Calculated properties

According to r2SCAN+rVV10, Pnma Li3PO4(110) on P42/mnm SnO2(101) has a work of interfacial separation of 1.26 J/m^2, a minimum interfacial distance of 1.84 angstrom and an interfacial dipole shift of -0.861 eV. At the r2SCAN+rVV10 level, Fd-3m YIr2(110) on P-4m2 Ga2AsP(112) [zincblende (110)] shows a minimum interfacial distance of 2.27 angstrom and an interfacial dipole shift of -0.218 eV. At the r2SCAN with HSE06 band edges level, VSi2 on InAs(001) (remark: this method failed a lab check: a barrier's change between two contacts on one III–V crystal; this method failed a lab check: a barrier's change between two nitrides or other such compounds on Si or Ge) shows a Schottky barrier Φ$_{n}$ of -0.348 eV and a Schottky barrier Φ$_{p}$ of 0.597 eV. According to r2SCAN+rVV10 with HSE06 band edges, rhombohedral Sb$_{2}$Te$_{2}$Se(0001)/tetragonal SnO$_{2}$(101) has a VBM of the film relative to the substrate of 2.96 eV and a CBM of the film relative to the substrate of 0.311 eV. At the r2SCAN+rVV10 with HSE06 band edges level, cubic CdSe(110)/antifluorite K$_{2}$S(110) shows a VBM of the film relative to the substrate of 0.496 eV and a CBM of the film relative to the substrate of -1.47 eV. At the r2SCAN+rVV10 level, Fm-3m Pt(100) on Cmce Ba2PdF6(100) (remark: this method failed a lab check: work of separation) shows a work of interfacial separation of 0.822 J/m^2. According to r2SCAN+rVV10 with HSE06 band edges, F-43m GaN(110) on P31c Si3N4(10-10) has a VBM of the film relative to the substrate of 0.426 eV and a CBM of the film relative to the substrate of -2.71 eV. As measured, the interface of GaN with Si3N4 has a valence band offset of 0.6 eV (Si3N4's edge is the higher, MBE film, in situ XPS). As measured, the interface of GaN with Si3N4 (amorphous) has a conduction band offset of 2.3 eV (Si3N4's edge is the higher, approximate, nominal SiN, LPCVD film). According to r2SCAN+rVV10, Fm-3m DyH2(111) on Pnma TiSi(001) has a work of interfacial separation of 2.38 J/m^2, a minimum interfacial distance of 1.89 angstrom and a contact potential V$_{c}$ of -1.05 eV. At the r2SCAN+rVV10 with HSE06 band edges level, I41md NbP (001) on P4/mmm K2PtCl4 (001) (remark: this method failed a lab check: a barrier's change between two metals on one substrate) shows a Schottky barrier Φ$_{n}$ of 0.436 eV and a Schottky barrier Φ$_{p}$ of 2.63 eV. At the r2SCAN+rVV10 with HSE06 band edges level, Fd-3m CoCr2O4(100) on P4/nmm CaHI(001) shows a VBM of the film relative to the substrate of -0.400 eV and a CBM of the film relative to the substrate of -0.461 eV. At the r2SCAN+rVV10 level, a rhombohedral Sr$_{3}$P$_{2}$O$_{8}$(0001)/tetragonal MgF$_{2}$(101) junction shows a work of interfacial separation of 0.545 J/m^2, a minimum interfacial distance of 2.56 angstrom and an interfacial dipole shift of -0.435 eV. At the HSE06+SOC level, the In$_{x}$Al$_{1-x}$N (x = 0.125)/In$_{0.125}$Al$_{0.75}$Ga$_{0.125}$N interface, (0001) orientation, at the in-plane lattice constant of In$_{0.125}$Al$_{0.75}$Ga$_{0.125}$N shows a CBM of the second layer relative to the first layer of -0.174 eV, a computed bandgap of the first layer of 4.38 eV and a computed bandgap of the second layer of 4.10 eV. According to r2SCAN+rVV10, Ir(111) on CaF2(111) (fluorite structure) has an equilibrium interfacial distance d$_{0}$ of 2.32 angstrom. According to r2SCAN+rVV10, a film of Cd(0001) on NaCl(001) has an equilibrium interfacial distance d$_{0}$ of 3.57 angstrom. According to r2SCAN+rVV10 with HSE06 band edges, Mo0.75W0.25Te2 on WSeS (remark: this method failed a lab check: barrier for holes) has a VBM of the bottom layer relative to the top layer of -0.847 eV. According to r2SCAN+rVV10, Pbcn Mo2C(010) on Fmmm Cs2P3(001) has a minimum interfacial distance of 3.37 angstrom and an interfacial dipole shift of 2.94 eV.